Simulation summary

GGA-PBEsol predicts that the (11-20) surface plane of MgGeN2 (P3m1, No. 156) (6.4 Å film) has a mean nearest-neighbor separation of 1.849 Å, a distance between the top and bottom atomic planes of the slab of 5.238 Å and a shortest interatomic contact of 1.731 Å. GGA-PBE predicts that the (11-20) surface plane of α-Zr (4.8 Å film) has a mean nearest-neighbor separation of 3.023 Å, a distance between the top and bottom atomic planes of the slab of 3.011 Å and a shortest interatomic contact of 3.012 Å. r²SCAN gives the (010) surface plane of CoPtGeSi (Pmc2_1, No. 26) (12.1 Å film) a mean nearest-neighbor separation of 2.301 Å, a distance between the top and bottom atomic planes of the slab of 10.63 Å and a shortest interatomic contact of 2.255 Å. GGA-PBE predicts that the (110) surface of TiNbGe4 (F222) (6.6 Å film) has a mean nearest-neighbor separation of 2.560 Å, a distance between the top and bottom atomic planes of the slab of 6.255 Å and a shortest interatomic contact of 2.516 Å. DFT-LDA predicts that the (110) surface plane of chalcopyrite CuGaSe2 (5.9 Å film) has a mean nearest-neighbor separation of 2.337 Å, a distance between the top and bottom atomic planes of the slab of 4.487 Å and a shortest interatomic contact of 2.303 Å. r²SCAN predicts that the (010) surface plane of Al2AsN (Cm, No. 8) (3.6 Å film) has a mean nearest-neighbor separation of 1.945 Å, a distance between the top and bottom atomic planes of the slab of 3.588 Å and a shortest interatomic contact of 1.800 Å. GGA-PBEsol predicts that the (11-20) surface plane of ordered Cd0.5Hg0.5Te (P3m1, No. 156) (6.9 Å film) has a mean nearest-neighbor separation of 2.762 Å, a distance between the top and bottom atomic planes of the slab of 4.962 Å and a shortest interatomic contact of 2.742 Å. GGA-PBE predicts that the (010) surface of WCrGe2Si2 (Amm2) (6.9 Å film) (remark: doubtful) has a mean nearest-neighbor separation of 2.513 Å, a distance between the top and bottom atomic planes of the slab of 5.064 Å and a shortest interatomic contact of 2.415 Å.